Computed values

When the (100) face of CeCo₂Ge₂ (space group No. 139) (8.0 Å thick) is calculated with PBEsol+SOC, the workfunction is 4.13 eV.
We ran r²SCAN on a (112̄0)-oriented film of TiV₂C₂ (≈7-Å-thick layer with the outermost Ti substituted by Mo, indices in the ordered crystal's lattice basis) (remark: doubtful) and found that its workfunction is 3.89 eV.
We ran LDA on the (010) face of AgIn₅ (space group No. 65) (13.1 Å thick) and found that its workfunction is 4.36 eV.
When the (100) face of MgLaCuGa₂ (space group No. 119) (4.3 Å thick) is calculated with r²SCAN+SOC, the workfunction is 3.22 eV.
When the (110) face of La₃Pd₂Au₃ (space group No. 63) (7.7 Å thick) is calculated with GGA-PBEsol, the workfunction is 3.21 eV.
When the (100) face of Rh₃Ni (space group No. 139) (3.7 Å thick) is calculated with optPBE-vdW, the workfunction is 5.34 eV.
We ran HSE on P substituting for Se in a sheet of PtTa2S4Se2 (1 in 10) (remark: doubtful) and found that its workfunction is 5.41 eV.
When the (001) face of Pt₈Ni (space group No. 139) (7.7 Å thick) is calculated with r²SCAN, the workfunction is 5.58 eV.
When a (111)-oriented film of La₆CSb₂ (~12 Å thick, indexed on the ordered crystal's axes) is calculated with HSE, the workfunction is 2.87 eV.
We ran r²SCAN on the (111) face of Ti₆Ga₂C (space group No. 225) (18.7 Å thick) (remark: doubtful) and found that its workfunction is 4.15 eV.
When the (100) surface of SrMg2PtIn (space group I4mm) (6.6 Å film) is calculated with LDA, the workfunction is 2.98 eV.
We ran HSE on the (010) face of CoCu₅Al₄ (space group No. 12) (5.9 Å thick) (remark: doubtful) and found that its workfunction is 4.51 eV.